compound, symmetry, case, expt., functional, remark, result
TiTaNbN₃, Pmm2, "neutral Ta_{Ti}, supercell size: 24 atoms", -, DFT (LDA), -, density of states N(E) averaged over approximately EF ± 0.4 eV 0.363 states/eV per atom
Y₃In₂Al₂GaN₈, Cm, "neutral V_{N} (next to 2 Al, 1 Ga and 3 Y), 32-atom cell, chemical potentials of the pure elements", -, PET-OMat-S (machine-learned potential), -, formation enthalpy 3.05 eV
platinum silicide (PtSi), -, "(100) thin film, ca. 11 Å thick, outermost silicon exchanged for aluminum", -, DFT-PBEsol, -, mean nearest-neighbour distance 2.414 angstrom; geometric thickness (center to center of the outermost atoms) 10.27 angstrom; substituent–host NN distance in the slab 2.449 angstrom
ordered Hg₀.₅Cd₀.₅Te, P4̄m2, -, -, Stillinger-Weber (force field), -, GH 17.07 GPa; E_Hill 45.15 GPa; elastic tensor component C11 67.39 GPa; elastic tensor component C12 26.27 GPa; elastic tensor component C13 33.76 GPa; elastic tensor component C33 59.77 GPa
ordered KTa₀.₅Nb₀.₅O₃, P4/mmm, "neutral V_{K}, supercell size: 40 atoms", -, DFT-r2SCAN, doubtful: the cell isn't fully relaxed, total spin magnetic moment of the cell 0.563 μB; largest single-site spin moment (m_max) 0.036 μB
2H-aluminium phosphide, -, -, -, DFT-PBEsol, -, cell volume per atom 20.5 Å³ per atom
ordered Si₁.₅Ge₀.₅C, Imm2, "(100) slab, slab thickness = 9.6 Å", -, DFT-PBEsol, -, theoretical band gap 0.56 eV
Ni2CuZn, Fm-3m, "neutral Ni-on-Cu antisite, 32-atom cell", -, DFT-PBEsol, -, density of states N(E) averaged over approximately EF ± 0.4 eV 0.593 states/eV per atom
ordered Ta₀.₇₅Nb₀.₂₅SiC₂, I4̄m2, "neutral V_{Ta} (site 2 of 2), 32-atom cell, chemical potentials of the pure elements", -, DFT-PBEsol, -, formation enthalpy 3.18 eV
CdZn4S3Te2, R3m, "(11-20) surface, 6.2 Å film", -, PET-MAD-S 1.6 (machine-learned potential), -, surface energy γ 0.35 J/m2
ordered MgS₀.₂₅Se₀.₇₅, R3m, "(112̄0) slab, slab thickness = 6.2 Å", -, DFT (LDA), -, electron affinity χ 3.52 eV
TiMoS₄, P6̄m2, "neutral V_{S} (next to 3 Mo), supercell size: 24 atoms", -, r2SCAN+D3(BJ), -, density of states N(E) averaged over approximately EF ± 0.4 eV 0.286 states/eV per atom
ordered Sc₀.₅Al₀.₅N, R3m, "neutral V_{Al}, supercell size: 28 atoms", -, HSEsol, -, theoretical HOMO-LUMO energy gap ΔEHL 1.609 eV; total spin magnetic moment of the cell 3 μB; largest single-site spin moment (m_max) 0.552 μB
ordered Cd₀.₅Zn₀.₅Se₀.₅Te₀.₅, R3m, "(112̄0) slab, slab thickness = 19.7 Å", -, HSE06@PBE, -, E_vac − E_VBM 5.90 eV
ordered ZnTe₀.₇₅Se₀.₂₅, P4̄3m, -, -, PBE+U, doubtful, average high-frequency dielectric constant 8.466
ordered Sn₀.₅Si₀.₅O₂, Cmmm, "Ag_{Si}, site fraction 1/4", -, DFT-PBE, -, unit-cell edge length a 6.446 angstrom; unit cell dimension b 6.560 angstrom; c-axis length 3.058 angstrom; average distance from the dopant site to its 6 nearest neighbors 2.107 angstrom; change in cell volume per atom 5.445 %
zinc blende aluminum nitride, -, "(110) slab, slab thickness = 12.4 Å", AlN (P63mc): electron affinity 1.9 eV, DFT-PBE, -, electron affinity χ 2.98 eV
WSTe, P3̄m1, "neutral V_{Te}, 24-atom supercell, -2.25% in-plane biaxial strain, (0001)-oriented in the ordered crystal's frame, pure-element reservoirs", -, DFT-PBEsol, doubtful: it includes the strain energy of another functional's geometry, formation enthalpy 1.54 eV
Pt₂AgCu₃, Amm2, "(010) slab, slab thickness = 7.4 Å", -, DFT-PBEsol, doubtful, density of states N(E) averaged over approximately EF ± 0.2 eV 0.396 states/eV per atom
indium(III) nitride (InN), F4̄3m, "(110) slab, slab thickness = 3.6 Å", -, DFT-PBE, -, mean nearest-neighbour distance 2.071 angstrom; film thickness measured between the outermost atomic centers 1.824 angstrom; shortest interatomic contact 2.071 angstrom
fcc copper, -, "(001) slab, slab thickness = 10.7 Å", -, DFT (LDA), -, density of states N(E) averaged over approximately EF ± 0.2 eV 0.293 states/eV per atom
Th₅Bi₃, P6₃/mcm, -, -, DFT-r2SCAN, -, density of states N(E) averaged over approximately EF ± 0.4 eV 1.120 states/eV per atom
ordered TiGe₀.₅Si₁.₅, C222₁, "Al_{Ge}, site fraction 1/4", -, DFT-PBE, doubtful: it includes the strain energy of another functional's geometry, energy of substitution 0.06 eV
ordered HfNI₀.₅Br₀.₅, -, 2D form, -, DFT-HSE06, doubtful, E_vac − E_VBM 5.94 eV